Simulation summary

sapphire (aluminum(III) oxide), bromine dopant on an oxygen site, μ_tot(q = 0) = 1 μB, μ_tot(q = -1) = 0 μB by HISS (remark: one charge is never the lowest (negative U); such values missed their lab check) => emission FWHM at 0 K for hole capture in charge state -1 0.85 eV
4H-carborundum, vacancy–fluorine complex (V_Si–F_C), Si_h–C_k site pair, total magnetization 1 μ_B (q = +2) and 2 μ_B (q = +1) by DD-r2SCAN (remark: may be a broken-symmetry spin state; such values missed their lab check) => FWHM at 0 K of the luminescence from electron capture by a centre of charge +2 0.34 eV, emission FWHM at 0 K for hole capture in charge state +1 0.34 eV
alpha-quartz silicon(IV) oxide (#154), osmium dopant on a silicon site, μ_tot(q = -1) = 3 μB, μ_tot(q = -2) = 2 μB, q = -2 in a metastable atomic configuration by DD-r2SCAN (remark: such values missed their lab check) => emission FWHM at 0 K for hole capture in charge state -2 0.63 eV
beta-gallium sesquioxide, nitrogen dopant on an oxygen site, at the O site with 4 Ga neighbors (average distance 2.01 Å), spin moment 1 μB in the 0 charge state and 0 μB in the -1 charge state, with the 0 charge state in a metastable structure by HISS (remark: such values missed their lab check) => FWHM at 0 K of the luminescence from electron capture by a centre of charge 0 0.59 eV
m-hafnium(IV) oxide, ruthenium dopant on a hafnium site, μ_tot(q = -1) = 1 μB, μ_tot(q = -2) = 0 μB by HSE06 (remark: the host also self-traps holes; such values missed their lab check) => emission FWHM at 0 K for hole capture in charge state -2 0.51 eV
wurtzite GaN (P63mc), F on N's site next to a vacancy of Ga, net spin 2 μB at charge +1 and 1 μB at charge 0 by HSE06 (remark: the spin is unsure; such values missed their lab check) => emission FWHM at 0 K for hole capture in charge state 0 0.33 eV
zinc-blende Si0.5Ge0.5 (#216), vacancy–gallium complex (V_Si–Ga_Si), ordered-alloy cell, N↑ − N↓ equivalent to 1 μB with defect charge 0 and 0 μB with defect charge -1 by r2SCAN (remark: the same atoms are lower as another defect; the spin is unsure; may be a broken-symmetry spin state; such values missed their lab check) => FWHM at 0 K of the luminescence from electron capture by a centre of charge 0 0.04 eV, emission FWHM at 0 K for hole capture in charge state -1 0.04 eV
wurtzite AlN (P63mc), Y on Al's site next to a vacancy of Al, net spin 1 μB at charge -2 and 0 μB at charge -3, in a metastable form at charge -2 by HISS (remark: such values missed their lab check) => FWHM at 0 K of the luminescence from electron capture by a centre of charge -2 0.54 eV, emission FWHM at 0 K for hole capture in charge state -3 0.51 eV
β-trisilicon tetranitride (#176), osmium dopant on a silicon site, μ_tot(q = -1) = 1 μB, μ_tot(q = -2) = 0 μB, q = -1 in a metastable atomic configuration by HISS (remark: one charge is never the lowest (negative U); the spin is unsure; such values missed their lab check) => FWHM at 0 K of the luminescence from electron capture by a centre of charge -1 0.51 eV, emission FWHM at 0 K for hole capture in charge state -2 0.50 eV
2H-MoS2 (P63/mmc), vacancy of Mo, net spin 0 μB at charge 0 and 1 μB at charge -1 by HSE06 (remark: the spin is unsure; may be a broken-symmetry spin state; such values missed their lab check) => FWHM at 0 K of the luminescence from electron capture by a centre of charge 0 0.07 eV, emission FWHM at 0 K for hole capture in charge state -1 0.06 eV
monoclinic ZrO2 (P21/c), S on O's site, on the O site with 3 Zr neighbours at a mean 2.09 Å, net spin 1 μB at charge +1 and 0 μB at charge 0 by HISS (remark: it has rearranged away from the named sites; one charge is never the lowest (negative U); such values missed their lab check) => FWHM at 0 K of the luminescence from electron capture by a centre of charge +1 0.65 eV
elemental silicon-I, gold interstitial, μ_tot(q = 0) = 1 μB, μ_tot(q = -1) = 0 μB, q = -1 in a metastable atomic configuration by HSE06 (remark: one charge is never the lowest (negative U); such values missed their lab check) => emission FWHM at 0 K for hole capture in charge state -1 0.04 eV
InGaZnO4 (indium gallium zinc oxide) (#10), phosphorus dopant on an oxygen site, cation-ordered model, O sublattice site surrounded by 2 Ga + 2 Zn at 2.03 Å on average, spin moment 1 μB at charge 0 and 0 μB at charge -1, higher-energy local minimum at charge -1 by HSE06 (remark: one charge is never the lowest (negative U); such values missed their lab check) => emission FWHM at 0 K for hole capture in charge state -1 0.40 eV
alpha-germanium, substitutional cobalt, μ_tot(q = -1) = 2 μB, μ_tot(q = -2) = 3 μB by HISS (remark: this level is far from its measurements; such values missed their lab check) => FWHM at 0 K of the luminescence from electron capture by a centre of charge -1 0.08 eV, emission FWHM at 0 K for hole capture in charge state -2 0.05 eV
C (carbon) (#227), substitutional iron, μ_tot(q = +1) = 1 μB, μ_tot(q = 0) = 0 μB by HSE06 (remark: such values missed their lab check) => FWHM at 0 K of the luminescence from electron capture by a centre of charge +1 0.21 eV, emission FWHM at 0 K for hole capture in charge state 0 0.20 eV
ordered Hf0.5Zr0.5O2 (#7), hydrogen interstitial, μ_tot(q = +1) = 0 μB, μ_tot(q = 0) = 1 μB by HSE06 (remark: one charge is never the lowest (negative U); the host also self-traps holes; such values missed their lab check) => emission FWHM at 0 K for hole capture in charge state 0 0.63 eV